Computed values

| Formula | Space group | Method | Result |
|---|---|---|---|
| Ni12AlSn3 | #123 | r2SCAN | formation energy -0.20 eV/atom |
| BaBiCoO4 | #2 | r2SCAN+U | Ba 5p orbital occupancy per atom 5.9; occupied Ba 5p band centre relative to the VBM -10.96 eV; Bi 6s orbital occupancy per atom 1.5; occupied Bi 6s band centre relative to the VBM -8.61 eV; Bi 6p orbital occupancy per atom 1.6; occupied Bi 6p band centre relative to the VBM -3.29 eV |
| LaMg6Ni6 | Immm | r2SCAN | Bader volume averaged over La sites 23.2 Å3; Bader volume averaged over Mg sites 6.9 Å3; Bader volume averaged over Ni sites 23.2 Å3 |
| ThS2Br2 | #12 | r2SCAN+rVV10 | average Bader charge of Th 2.36 e; average Bader charge of S -0.54 e; average Bader charge of Br -0.64 e |
| KVPO4·H2O | Pmn21 | r2SCAN+U shifted to the HSE06 gap | long-wavelength index of refraction 1.64; ε∞ 2.68; real part of the complex refractive index at 589 nm 1.65; long-wavelength refractive-index anisotropy 0.023; birefringence Δn at 589 nm 0.025; Abbe number 61 |
| Nb2O3F3 | #166 | r2SCAN | bandwidth of hyperbolic dispersion 0.27 eV; avg. Im ε_inter for λ from 800 to 2500 nm 0.03 |
| Cu2NiTeO6 | I212121 | r2SCAN+U | hole effective mass along the c axis 5.1 m_e; hole effective mass along the b axis 10 m_e; mh* along a 12 m_e |
| SrGaOsO5 | #15 | HSE06 | computed Eg^dir 2.59 eV |
| MgI2 | R-3m | r2SCAN+rVV10 | electron effective mass for density of states calculations 0.92 m_e; effective DOS Nc (T = 300 K) 2.2e+19 cm⁻³; energy separation between the two lowest conduction bands 1.70 eV; effective mass (holes) 1.2 m_e; density-of-states mass md* for holes 3.0 m_e; Nv at room temperature 1.3e+20 cm⁻³ |
| C18H16FNO2 | #4 | r2SCAN+SOC | valence-band spin splitting Δv 0.00 meV; conduction-band spin splitting 0.00 meV |
| C34H22N4O8 | P-1 | r2SCAN+rVV10 | nearest-neighbour H–O distance 1.01 angstrom; nearest-neighbour C–H distance 1.08 angstrom; nearest-neighbour H–N distance 1.11 angstrom; nearest-neighbour C–O distance 1.22 angstrom; nearest-neighbour C–N distance 1.32 angstrom; dNN(C–C) 1.36 angstrom |
| Li3CePu2Se6 | C2/m | HSE06 | computed Eg^dir 2.49 eV |
| KSe2Br4 | P1 | r2SCAN+rVV10 | energy offset between the first and second valence bands 0.18 eV |
| FeCo3Si4 | #146 | r2SCAN | Fe 3d orbital occupancy per atom 7.1; band center ε_3d − EF of occupied Fe states -2.18 eV; Co 3d orbital occupancy per atom 8.0; band center ε_3d − EF of occupied Co states -2.49 eV; Si 3p orbital occupancy per atom 2.8; band center ε_3p − EF of occupied Si states -5.44 eV |
| Mn2CoAl2B2 | #65 | r2SCAN | shear elastic modulus 137 GPa; E-modulus 313 GPa; Poisson coefficient 0.14; calculated density 5.72 g cm⁻³; bulk modulus −V(∂P/∂V) 145 GPa; AU 0.27 |
| Mn2Pt9In | P4/mmm | r2SCAN | In 5p orbital occupancy per atom 2.1; band center ε_5p − EF of occupied In states -4.79 eV |